## amorphous In-Ga-Zn oxide (In:Ga:Zn = 2:1:3), Zn atom (bonded to 3 O; to 4 O without the defect; 1.77 Å from the defect) at an O vacancy (charge 0; the missing O was bonded to 2 In and 2 Zn; nearest metals In at 1.6 Å, Zn at 1.8 Å, In at 2.3 Å, Zn at 2.5 Å and Zn at 3.4 Å)
LAK on r²SCAN geometries results
remark: such values missed their lab check; a learned potential made the glass
quadrupole coupling C_Q of ⁶⁷Zn: 25.6 MHz

## a-In-Zn-O (cation ratio In:Zn = 1:3), Zn atom (bonded to 4 O; 3.53 Å from the defect) at an O vacancy (charge 0; the missing O was bonded to 1 In and 3 Zn; nearest metals Zn at 1.8 Å, Zn at 1.9 Å, In at 2.2 Å, Zn at 2.8 Å and Zn at 3.4 Å)
HSE06 on r²SCAN geometries results
remark: such values missed their lab check; a learned potential made the glass
quadrupole coupling C_Q of ⁶⁷Zn: 16.9 MHz

## a-In-Zn-O (cation ratio In:Zn = 5:1), Zn atom (bonded to 5 O; 3.72 Å from the defect) at an O vacancy (charge +2; the missing O was bonded to 4 In; nearest metals In at 2.3 Å, In at 2.7 Å, In at 2.7 Å, In at 2.8 Å and In at 3.4 Å)
DFT-r2SCAN results
remark: such values missed their lab check; a learned potential made the glass
quadrupole coupling C_Q of ⁶⁷Zn: 12.3 MHz
field-gradient asymmetry η: 0.84

## amorphous 3:2:1 indium-gallium-zinc oxide, Zn atom (bonded to 4 O; 3.75 Å from the defect) at an O vacancy (charge +2; the missing O was bonded to 1 In, 1 Ga and 1 Zn; nearest metals Ga at 2.1 Å, Zn at 2.1 Å, In at 2.2 Å, Ga at 3.1 Å and Ga at 3.3 Å)
HSE06 on r²SCAN geometries results
remark: such values missed their lab check; a learned potential made the glass
quadrupole coupling C_Q of ⁶⁷Zn: -17.5 MHz

## a-Ga-Zn-O (cation ratio Ga:Zn = 5:1), Zn atom (bonded to 4 O; to 5 O without the defect; 3.85 Å from the defect) at an O vacancy holding two H (charge +2; as one H on metal and a hydroxyl; the missing O was bonded to 3 Ga; nearest metals Ga at 1.6 Å, Ga at 2.6 Å, Ga at 3.0 Å, Ga at 3.3 Å and Ga at 3.3 Å)
HSE06 on r²SCAN geometries results
remark: such values missed their lab check; a learned potential made the glass
quadrupole coupling C_Q of ⁶⁷Zn: -11.8 MHz

## amorphous In-Ga-Zn oxide (In:Ga:Zn = 1:3:2), Zn atom (bonded to 5 O; to 4 O without the defect; 3.53 Å from the defect) at an O vacancy holding one H (charge +1; as H on metal; the missing O was bonded to 2 Ga and 1 Zn; nearest metals Ga at 1.8 Å, Zn at 2.0 Å, Ga at 2.8 Å, Zn at 3.3 Å and Ga at 3.5 Å)
HSE06 on r²SCAN geometries results
remark: such values missed their lab check; a learned potential made the glass; includes a lasting rearrangement of the glass
quadrupole coupling C_Q of ⁶⁷Zn: -17.7 MHz

## a-In-Zn-O (cation ratio In:Zn = 1:1), Zn atom (bonded to 4 O at 1.89 to 2.05 Å), undefected host, quenched structure no. 5
r²SCAN with semicore states results
remark: such values missed their lab check; a learned potential made the glass; the sign means little, as η is near 1
quadrupole coupling C_Q of ⁶⁷Zn: -22.1 MHz

## amorphous In-Ga-Zn oxide (In:Ga:Zn = 2:3:1), Zn atom (bonded to 4 O; to 5 O without the defect; 3.03 Å from the defect) at interstitial H (charge -1; as a hydroxyl; nearest metals In at 2.3 Å, Ga at 2.5 Å, Ga at 2.6 Å, Ga at 2.7 Å and Zn at 3.0 Å)
HSE06 on r²SCAN geometries results
remark: such values missed their lab check; a learned potential made the glass; metals trap two of the electrons, and in HSE06 such forms are almost never as stable as charge +1; includes a lasting rearrangement of the glass
quadrupole coupling C_Q of ⁶⁷Zn: 25.7 MHz